1. K5H4Br (Immm): PBEsol average volume per atom 25.5 Å³ per atom
2. AlBN2 (Pm), at 2.5 GPa: HSE03 calculated lowest direct bandgap 4.321 eV
3. SrPtH4 (Immm): r2SCAN+D3(BJ) average high-frequency dielectric constant 4.943, n_avg (long-wavelength limit, mean over directions) 2.223
4. MgY4Se7 (Cm), uniaxial strain ∥ [010]: +2%: r²SCAN n_avg (long-wavelength limit, mean over directions) 2.676
5. Ga2SiTe (I-42d), -1% uniaxial strain along [001]: PET-OMAD-S (machine-learned potential) average volume per atom 25.3 Å³ per atom
6. NaGaAs (C2/m): PBEsol (remark: without LO-TO splitting) highest phonon wavenumber at q = 0 (without LO–TO splitting) 256 cm^-1
7. Cr3N2 (R-3m), uniaxial strain ∥ [1-100]: -2.4%: PBEsol+DMFT largest long-lived d-shell local moment in the paramagnetic state 0.282 Bohr magnetons, maximum instantaneous local moment of a d shell 1.951 Bohr magnetons, quasiparticle mass enhancement 1/Z 1.378
8. WPdPt (Cmcm), with the lattice vectors of WPdNi: PET-OMat-S (machine-learned potential) softest optical mode frequency at q = 0 (negative if unstable) 92.14 cm^-1
9. InAl2B2N5 (Imm2): PBEsol average volume per atom 9.2 Å³ per atom
10. Hf2TaSe3Te3 (P3m1), -3% biaxial strain in the (0001) plane: r2SCAN+D3(BJ) out-of-plane strain normal to (0001) 1.382 %
11. manganese gallium sulfide (I-4), (001) plane strained biaxially by +3%, remaining dimensions unchanged: SevenNet-0 (machine-learned potential) (remark: without LO-TO splitting) highest phonon wavenumber at q = 0 (without LO–TO splitting) 309 cm^-1
12. Mg5PdAl (P4/mmm): HSE06 calculated energy gap 0.00 eV
13. MoPt2 (Immm): AM05 D(E) averaged from about 0.2 eV below to about 0.2 eV above E_F 0.607 states/eV per atom, average v_F 5.365 10⁵ m/s
14. MgHg4STe4 (I-4m2), ε_biax = +0.75% in the (001) plane: MACE-MPA-0 (machine-learned potential) average volume per atom 34.7 Å³ per atom
15. cadmium diarsenide (I4122), uniaxial strain ∥ [001]: +0.8%: PET-OMAD-S (machine-learned potential) elastic strain energy 0.252 meV atom⁻¹, uniaxial stress σ (positive in tension) 0.400 GPa
16. MgAl2S4 (R-3m): r2SCAN+D3(BJ) softest optical mode frequency at q = 0 (negative if unstable) 59.70 cm^-1, average κ_L at room temperature 19.23 W m⁻¹ K⁻¹, κ_lat ⊥ c at room temperature 27.85 W m⁻¹ K⁻¹, orientation-averaged phonon thermal conductivity at room temperature for isotopically pure material 19.51 W m⁻¹ K⁻¹